Computed values

* double perovskite MoMgBa2O6: r²SCAN modulus of rigidity (G) 81.9 GPa, E 204 GPa, negative ratio of transverse to axial strain 0.25, ρ_calc 6.14 g/cm3, bulk modulus 134 GPa, AU 0.24
* CsEuHgSe3 in Cmcm: HSE06 theoretical bandgap energy 0.33 eV